InAuSb2 in C2/m by GGA-PBEsol (remark: doubtful) => mean carrier speed at the Fermi energy 8.341 10⁵ m/s
TiSi4C5 in No. 160 by PET-MAD-S 1.6 (machine-learned potential) (remark: without LO-TO splitting) => highest optical phonon frequency at Γ 891 cm^-1